BaHfS3 (Cmmm); PBEsol (remark: without LO-TO splitting); top zone-centre optical mode: 392 cm-1